First-principles data

Crystal & Symmetry & Theory & Result & observed \\
\hline
Lu3TaO7 & C222_1 & r2SCAN & computed least direct gap 3.96 eV & - \\
gallium oxide & Pbcn & r2SCANh & computed least direct gap 4.42 eV; computed band gap with spin-orbit coupling 4.26 eV; density 6.71 g/cm³; energy above competing phases 81 meV/atom & Ga2O3 (alpha, R-3c): density 6.44 g/cm³; Ga2O3 (monoclinic, C2/m): band gap 4.9 eV; Ga2O3 (β, C2/m): smallest direct gap 4.9 eV (ARPES) \\
Ga4Se3S & P6_3mc & HSE06+D3 & computed least direct gap 1.91 eV; computed band gap with spin-orbit coupling 1.75 eV; density 4.96 g/cm³; energy above competing phases 9 meV/atom & - \\
Hg2GeSiP4 & I-4 & HSE06 & computed least direct gap 1.43 eV; computed band gap with spin-orbit coupling 1.42 eV; density 5.98 g/cm³; energy above competing phases 0 meV/atom & - \\